Calculated properties

Task: estimate the B2GP-PLYP-D3(BJ)//ωB97X-D3(BJ) result for the gas-phase dissociative electron attachment e⁻ + Co(NH2)2 → Co(NH2)⁻ + NH2 (remark: not checked against measurements).
Answer: thermochemical threshold at 0 K 2.72 eV

Task: estimate the PBE0-D3(BJ)//ωB97X-D3(BJ) result for WF₂⁻ formation by electron attachment to gas-phase WOF₂ with loss of a neutral oxygen atom (remark: not checked against measurements; a ground state's spin is unsure).
Answer: thermochemical threshold at 0 K 6.33 eV

Q: What does r²SCAN-D4//ωB97X-D3(BJ) give for the gas-phase dissociative electron attachment e⁻ + TeH(iPr) → Te(iPr)⁻ + H (remark: not checked against measurements)?
A: The thermochemical threshold at 0 K is 0.95 eV.

Q: What does ωB97M-V//ωB97X-D3(BJ) give for the gas-phase dissociative ionization e⁻ + NEtMe2 → CH3N(CH2)CH2CH3 + H⁺ + 2 e⁻ (parent molecule: ethyldimethylamine)?
A: The thermochemical threshold at 0 K is 17.32 eV.

Q: What does PBE0-D3(BJ)//ωB97X-D3(BJ) give for the gas-phase dissociative ionization e⁻ + AuMe(PH3) → Au(PH3)⁺ + CH3 + 2 e⁻ (remark: not checked against measurements)?
A: The thermochemical threshold at 0 K is 9.71 eV.

Task: estimate the ωB97M-V//ωB97X-D3(BJ) result for F⁻ production by DEA to gas-phase Ta(SiH₃)F₄ with Ta(SiH₃)F₃ as the neutral fragment (remark: not checked against measurements).
Answer: thermochemical threshold at 0 K 2.61 eV

Q: What does CCSD(T)//ωB97X-D3(BJ) give for the gas-phase dissociative electron attachment e⁻ + InH(OMe) → InH⁻ + OCH3 (remark: not checked against measurements)?
A: The thermochemical threshold at 0 K is 1.53 eV.

Task: estimate the CCSD(T)//ωB97X-D3(BJ) result for the gas-phase ion-pair formation e⁻ + FeF(CO) → FeF⁻ + CO⁺ + e⁻ (remark: not checked against measurements).
Answer: thermochemical threshold at 0 K 13.78 eV